DFT results

bare Mo(110), C atom (in C6H5S; bonded to H and 2 C, and to Mo of the surface; C-C 1.43 to 1.44 Å, C-surface Mo 2.55 Å; one of 2 alike) of reacted PhSH (split into C6H5S (on Mo) and H (on Mo)), coverage 0.89 per nm² by PBEsol ΔSCF on r2SCAN+rVV10 geometries (remark: not checked against measurements; other products may be lower) -> core-level C 1s binding-energy shift (relative to C bonded to H and 2 C in gaseous PhSH, 1.39 and 1.40 Å from its heavy neighbours, after adding the adsorbate-free surface's work function) -0.87 eV
pristine W(110), reaction [C5H7O2]* + Mo(C6H6)2 → [C5H7O2]Mo(C6H6)* + C6H6 at a full inhibitor layer of acetylacetone (enol) (bound by Hacac → C5H7O2* + ½ H2; 2.7 per nm²), 1.48 nm² periodic slab model by r2SCAN+rVV10 (remark: not checked against measurements; a spectator ligand has slipped on or left its metal; a structure isn't fully relaxed) -> reaction energy to the fully separated products, referenced to the separated reactants 0.02 eV
HfSiO4-on-silicon system with (001) substrate orientation, Hf atom (bonded to 6 O at 2.03 to 2.18 Å; 6.1 Å into the amorphous HfSiO4 from the interface) in a stack by HSE06 (remark: one small model of the interface) -> ground-state intrinsic atomic orbital (IAO) charge on the hafnium atom 1.66 e
hydroxylated monoclinic HfO2(-111), with 2.3 terminal OH and 2.3 bridging OH per nm², reaction OH* + EtSH → SEt* + H2O (surface group's replacement), 1.31 nm² cell by HSE06-D3(BJ)//r2SCAN+rVV10 (remark: not checked against measurements; the barrier may be largely the molecule's release from another site) -> Ea (relative to the adsorbed state) 0.37 eV, ΔETS with reactants at infinite separation as reference -0.83 eV, activation energy of the reverse reaction starting from the adsorbed products 0.32 eV, effective energy barrier including the desorption step (largest climb from any state to any later state) 1.05 eV